DFT results

NaNiP3O9 (R3, rhombohedral) by r²SCAN+U → m_e* (DOS) 16 m0, effective density of states in the conduction band at 300 K 1.6e+21 cm^-3, energy separation to the next conduction band of the same spin 0.00 eV, ΔE from CBM to opposite-spin CBM 0.60 eV, hole effective mass m_p* 18 m0, hole DOS mass m_dh 19 m0
Y3CuSnS7 (P63) by r2SCAN → m_e* (DOS) 1.5 m0, effective density of states in the conduction band at 300 K 4.5e+19 cm^-3, energy of the next conduction band above the lowest one 0.30 eV, hole effective mass m_p* 1.4 m0, hole DOS mass m_dh 2.0 m0, effective density of states for holes at T = 300 K 7.2e+19 cm^-3